{"formula": "Ba2Pt3Ga intermetallic", "sg": "No. 25", "xc": "r2SCAN", "ωp [eV]": 3.18, "rms electron group velocity at EF [×10⁵ m/s]": 4.48, "ρ0 × λ [×10⁻¹⁶ Ω m²]": 23.9, "plasma frequency along the direction where it is lowest [eV]": 2.54, "maximum plasma energy ħω_p [eV]": 3.61, "product of resistivity and electron mean free path along the most favourable axis [×10⁻¹⁶ Ω m²]": 19.4}
{"formula": "ScCoP", "sg": "P21/m", "xc": "r2SCAN", "ωp [eV]": 1.85, "rms electron group velocity at EF [×10⁵ m/s]": 2.16, "ρ0 × λ [×10⁻¹⁶ Ω m²]": 35.8, "plasma frequency along the direction where it is lowest [eV]": 1.17, "maximum plasma energy ħω_p [eV]": 2.72, "product of resistivity and electron mean free path along the most favourable axis [×10⁻¹⁶ Ω m²]": 18.8}
{"formula": "ZrIr2Si2", "sg": "P4/nmm", "xc": "r2SCAN", "ωp [eV]": 3.89, "rms electron group velocity at EF [×10⁵ m/s]": 3.86, "ρ0 × λ [×10⁻¹⁶ Ω m²]": 14.9, "plasma frequency along the direction where it is lowest [eV]": 2.88, "maximum plasma energy ħω_p [eV]": 4.31, "product of resistivity and electron mean free path along the most favourable axis [×10⁻¹⁶ Ω m²]": 12.8}
{"formula": "VRu3 intermetallic", "sg": "No. 25", "xc": "r2SCAN", "ωp [eV]": 5.44, "rms electron group velocity at EF [×10⁵ m/s]": 4.22, "ρ0 × λ [×10⁻¹⁶ Ω m²]": 7.84, "plasma frequency along the direction where it is lowest [eV]": 4.66, "maximum plasma energy ħω_p [eV]": 6.30, "product of resistivity and electron mean free path along the most favourable axis [×10⁻¹⁶ Ω m²]": 5.74}
{"formula": "yttrium palladium germanide Y2PdGe2", "sg": "No. 12", "xc": "r2SCAN", "ωp [eV]": 2.65, "rms electron group velocity at EF [×10⁵ m/s]": 3.72, "ρ0 × λ [×10⁻¹⁶ Ω m²]": 28.9, "plasma frequency along the direction where it is lowest [eV]": 2.16, "maximum plasma energy ħω_p [eV]": 2.89, "product of resistivity and electron mean free path along the most favourable axis [×10⁻¹⁶ Ω m²]": 24.0}
{"formula": "hafnium palladium antimonide Hf3Pd4Sb4", "sg": "No. 6", "xc": "r2SCAN", "ωp [eV]": 1.11, "rms electron group velocity at EF [×10⁵ m/s]": 2.70, "ρ0 × λ [×10⁻¹⁶ Ω m²]": 117, "plasma frequency along the direction where it is lowest [eV]": 0.56, "maximum plasma energy ħω_p [eV]": 1.55, "product of resistivity and electron mean free path along the most favourable axis [×10⁻¹⁶ Ω m²]": 62.1}
{"formula": "ordered CaGa0.5Al1.5", "sg": "No. 166", "xc": "r2SCAN", "ωp [eV]": 6.08, "rms electron group velocity at EF [×10⁵ m/s]": 8.57, "ρ0 × λ [×10⁻¹⁶ Ω m²]": 11.8, "plasma frequency along the direction where it is lowest [eV]": 6.02, "maximum plasma energy ħω_p [eV]": 6.18, "product of resistivity and electron mean free path along the most favourable axis [×10⁻¹⁶ Ω m²]": 11.6}
{"formula": "Ir2ZnIn2", "sg": "C2/c", "xc": "r2SCAN", "ωp [eV]": 3.11, "rms electron group velocity at EF [×10⁵ m/s]": 4.26, "ρ0 × λ [×10⁻¹⁶ Ω m²]": 23.0, "plasma frequency along the direction where it is lowest [eV]": 2.39, "maximum plasma energy ħω_p [eV]": 3.46, "product of resistivity and electron mean free path along the most favourable axis [×10⁻¹⁶ Ω m²]": 18.6}
{"formula": "Rh2Pt3Sn", "sg": "Fddd", "xc": "r2SCAN", "ωp [eV]": 3.90, "rms electron group velocity at EF [×10⁵ m/s]": 3.16, "ρ0 × λ [×10⁻¹⁶ Ω m²]": 12.3, "plasma frequency along the direction where it is lowest [eV]": 3.78, "maximum plasma energy ħω_p [eV]": 4.01, "product of resistivity and electron mean free path along the most favourable axis [×10⁻¹⁶ Ω m²]": 11.9}
{"formula": "gadolinium rhodium carbide GdRh3C", "sg": "No. 221", "xc": "r2SCAN", "ωp [eV]": 2.29, "rms electron group velocity at EF [×10⁵ m/s]": 5.13, "ρ0 × λ [×10⁻¹⁶ Ω m²]": 57.1}
{"formula": "Sr3Pd2Zn4", "sg": "C2/m", "xc": "r2SCAN", "ωp [eV]": 4.52, "rms electron group velocity at EF [×10⁵ m/s]": 6.20, "ρ0 × λ [×10⁻¹⁶ Ω m²]": 16.2, "plasma frequency along the direction where it is lowest [eV]": 3.61, "maximum plasma energy ħω_p [eV]": 5.08, "product of resistivity and electron mean free path along the most favourable axis [×10⁻¹⁶ Ω m²]": 13.1}
{"formula": "ScZrInAl intermetallic", "sg": "No. 99", "xc": "r2SCAN", "ωp [eV]": 3.75, "rms electron group velocity at EF [×10⁵ m/s]": 3.94, "ρ0 × λ [×10⁻¹⁶ Ω m²]": 15.4, "plasma frequency along the direction where it is lowest [eV]": 2.51, "maximum plasma energy ħω_p [eV]": 4.23, "product of resistivity and electron mean free path along the most favourable axis [×10⁻¹⁶ Ω m²]": 12.4}